{"formula": "MgFeGe2O6", "sg": "No. 15", "case": "temperature: 300", "xc": "Boltzmann equation in r2SCAN+U", "remark": "without scattering by spins", "average lattice thermal conductivity at 300 K from the Boltzmann transport equation with r2SCAN+U [W/(m K)]": 8.85, "smallest eigenvalue of the κ_lat tensor (r2SCAN+U, T = 300 K) [W/(m K)]": 6.84, "lattice thermal conductivity anisotropy κ_max/κ_min at 300 K (r2SCAN+U, BTE)": 1.82}
{"formula": "scandium cobalt germanide (ScCoGe)", "sg": "No. 62", "xc": "r²SCAN", "average C_abs/V of a small sphere in water (λ = 400–700 nm) [μm² per μm³]": 14.4}
{"formula": "K3NaS2O6", "sg": "No. 164", "case": "temperature: 300", "xc": "Boltzmann equation in PET-MAD, on a structure that the potential relaxed and DFT didn't", "MLIP-BTE fraction of phonon thermal conductivity arising from intermode tunneling at 300 K [%]": 23.19, "four-phonon scattering fraction for heat-carrying phonons at 300 K (BTE, MLIP) [%]": 29.9, "Λ50 at 300 K (phonon BTE, MLIP) [nm]": 7.3, "300 K lattice thermal conductivity (LTC) along a from the Peierls–Boltzmann equation using a machine-learned potential [W/(m K)]": 1.36, "lattice contribution to the thermal conductivity along b at 300 K (Boltzmann transport, ML interatomic potential) [W/(m K)]": 1.36, "c-axis κ_lat at 300 K from Boltzmann transport with a machine-learned force field [W/(m K)]": 0.92}
{"formula": "ZrSe3", "sg": "P21/m", "case": "(001) surface", "xc": "r2SCAN+rVV10", "E_vac − E_VBM [eV]": 5.63}
{"formula": "intermetallic V7Mo", "sg": "No. 166", "xc": "r²SCAN", "formation energy [eV per atom]": -0.04}
{"formula": "chalcopyrite BeSnAs2", "sg": "I-42d", "xc": "HSE", "electron Fermi-surface complexity factor calculated with the HSE06 hybrid functional": 3.2, "me* (HSE06, lightest direction) [mₑ]": 0.23, "HSE06 conduction-band effective mass in the heavy-mass direction [mₑ]": 1.54, "HSE06 minimum direct CB1–CB2 splitting near the CBM [eV]": 0.12, "assured electron complexity factor (HSE06)": 3.2, "assured HSE06 electron DOS effective mass [mₑ]": 0.69}
{"formula": "ScIn(BO3)2", "sg": "No. 148", "xc": "HSE", "calculated energy band gap [eV]": 5.98}
{"formula": "DyBrF2", "sg": "R-3m", "xc": "HSE06+D3", "cell volume per atom [Å³/atom]": 16.9}